DFT results

[HSE06+D3(BJ)] HfZr₂PtSe₈ (space group P2/m), substitutional As impurity at the Se site (next to 2 Pt and 1 Zr), substitution level 1/16 (remark: doubtful: a hybrid seldom loses a moment, so this one has probably kept a false state from its start): calculated largest energy gap near the Fermi level = 0.676 eV, calculated energy of the lowest unoccupied state relative to the highest occupied state = 0.000 eV, net magnetic moment of the simulation cell (spin only) = 0.000 μ_B, largest on-site spin moment = 0.001 μ_B
[rMS-RPBEl] Th₂S₂SeH₂, substitutional Te impurity at the Se site in a sheet, substitution level 1/4: VBM depth below vacuum = 7.08 eV